First-principles data

According to HSE06, Zn8SeS7 (space group Pmn21, orthorhombic) has a computed band gap Eg of 2.9 eV.
At the r2SCAN level, BaAuGe (space group P63/mmc, hexagonal) shows a computed band gap Eg of 0.0 eV.
At the r2SCANh level, Si39C41 (space group C2, monoclinic) shows a computed band gap Eg of 2.2 eV.
According to r2SCAN, MgSiO3 (space group P-1) has a computed band gap Eg of 4.7 eV. In the lab, MgSiO3 (enstatite, Pbca) shows a band gap of 8.8 eV (300 K, normal-incidence specular reflectance).
At the HSE06 level, Ge4Te3S (space group P2/c, monoclinic) shows a computed band gap Eg of 0.7 eV.
According to HSE06, Ta4Bi2P3 (space group P63/mmc) has a computed band gap Eg of 0.0 eV.
At the r2SCAN+U level, Ba3Bi4O9 (space group R3, rhombohedral) shows a computed band gap Eg of 2.4 eV.
According to HSE06, ZrTe2O8 (space group C2/c) has a computed band gap Eg of 4.4 eV.
According to HSE06, GaSnF7 (space group P21) has a computed band gap Eg of 5.5 eV.
At the r2SCAN level, VNiPt (space group Imm2, orthorhombic) (nonmagnetic calculation) shows a computed band gap Eg of 0.0 eV.
At the r2SCAN+rVV10 level, HgAl2SiAs4 (space group I212121, orthorhombic) shows a computed band gap Eg of 1.2 eV.
According to DD-RSH-CAM with spin-orbit coupling, PbSnF4 (space group P4/mmm) has a computed band gap Eg of 5.4 eV. Experimentally, PbSnF4 (fluorite, Fm-3m) has a band gap of 3.5 eV (quenched to room temperature).
At the HSE06 level, Ra3SiO5 (space group I4/mcm) shows a computed band gap Eg of 4.6 eV.
At the HSE06 level, LiCu2TaO4 (space group C2/c, monoclinic) shows a computed band gap Eg of 3.5 eV.
According to HSE06, B9C3N8 (space group C2/m) has a computed band gap Eg of 1.2 eV.
At the HSE06 level, Ge2TeSe (space group P63mc, hexagonal) shows a computed band gap Eg of 0.4 eV.